Calculated properties

In2SbP (space group I-42d); r²SCAN+rVV10; volume 29.7 Å³/atom
rhombohedral trimeric sulfur trioxide (space group R3m); r2SCAN meta-GGA; density 2.13 g/cm³; energy above competing phases 12 meV/atom; cohesive energy 3.97 eV/atom; vs lab value: SO3 (phase not stated): cohesive energy = 1480.8 kJ/mol, or 3.8369 eV per atom (298 K); SO3 (γ, Pna21): density = 2.29 g/cm³